Simulation summary

We ran r2SCAN+rVV10 on MgGa$_2$Te$_2$S$_2$ (space group R$\bar{3}$m, #166) and found that its energy above competing phases is -5 meV/atom. We ran r²SCAN on BaLaF5 (space group Cm) and found that its energy above competing phases is 19 meV/atom. When Li$_4$CdAs$_2$ (space group R3m, #160) is calculated with r2SCAN+rVV10, the energy above competing phases is 2 meV/atom. We ran r2SCAN+rVV10 on Li$_5$Al$_6$H$_4$ (space group R$\bar{3}$m, #166) and found that its energy above competing phases is 37 meV/atom. When LiW$_2$N$_4$H$_3$ (space group R3m, #160) is calculated with vdW-DF3-opt2, the energy above competing phases is -4 meV/atom. We ran r²SCAN on trisodium vanadate (space group P2$_1$, #4) and found that its energy above competing phases is 13 meV/atom. When aluminium tantalate (space group P$\bar{4}$2$_1$m, #113) is calculated with r²SCAN, the energy above competing phases is 36 meV/atom. We ran r2SCAN+rVV10 on RbTlBaCr$_2$O$_8$ (space group R3m, #160) and found that its energy above competing phases is -12 meV/atom.